DFT results

1. SrLa$_{2}$PtO$_{5}$ (P4/mbm), oxygen vacancy (V$_{O}$), site 2b at 0 0 0.5: DD-RSH-CAM (remark: further charges may be stable; The perfect crystal gains by a distortion that a defect or a carrier set off in another calculation, so it is probably unstable at 0 K, and these numbers are for the undistorted form) transition level above valence band (+2/0) 2.23 eV, transition level below conduction band (+2/0) 2.57 eV
2. HfS$_{3}$ (P2$_{1}$/m), arsenic on the sulfur site (As$_{S}$), site 2e at 0.03 0.25 0.83: DD-RSH-CAM transition level above valence band (0/-1) 1.45 eV, transition level below conduction band (0/-1) 0.80 eV